{"compound": "trigonal PbSi5C6", "space_group": "P3m1", "system": "neutral point defect Cu_i, relative to the pure elements, supercell of 36 atoms", "method": "MACE-MPA-0 (machine-learned potential)", "formation energy [eV]": 3.19}
{"compound": "tetragonal MoGeSi(110) surface", "space_group": "I4mm", "system": "thickness t = 9.3 Å", "method": "DFT-PBE", "nearest-neighbor distance averaged over all atoms [Å]": 2.571, "film thickness (nucleus to nucleus) [Å]": 7.175, "shortest nearest-neighbor distance [Å]": 2.521}
{"compound": "Cu2O", "space_group": "Pn-3m", "system": "Mg substituting for Cu, 25% Mg", "method": "PBE+D3(BJ)", "remark": "doubtful", "net spin magnetization integrated over the cell [Bohr magnetons]": 0.000, "largest atomic spin magnetic moment [Bohr magnetons]": 0.000}
{"compound": "hexagonal MgLiP(10-10) surface", "space_group": "P-62m", "system": "thickness t = 11.3 Å", "method": "DFT-PBEsol", "CBM depth below vacuum [eV]": 3.28}
{"compound": "monoclinic InGaSe2", "space_group": "Pm", "method": "PET-OMat-S+D3(BJ) (machine-learned potential)", "polycrystalline shear modulus in the Voigt-Reuss-Hill approximation [GPa]": 15.56, "Young's modulus E in the Hill approximation [GPa]": 39.74}
{"compound": "Si", "space_group": "P-1", "method": "GFN1-xTB (tight binding)", "computed largest spacing between adjacent energy levels near the Fermi level [eV]": 0.430, "computed energy separation between the highest filled and lowest empty states [eV]": 0.430, "experiment": "Si (cubic, Fd-3m): band gap 1.12 eV (298 K)"}
{"compound": "monoclinic niobium diarsenide (NbAs2)", "space_group": "C2/m", "system": "(100) surface plane, thickness t = 8.1 Å", "method": "DFT-PBEsol", "γ_surf [J/m²]": 1.62}
{"compound": "vacancy-ordered double perovskite rubidium hexachloroplatinate(IV)", "space_group": "Fm-3m", "method": "HSE06@PBE", "computed largest spacing between adjacent energy levels near the Fermi level [eV]": 3.293, "computed energy separation between the highest filled and lowest empty states [eV]": 3.293}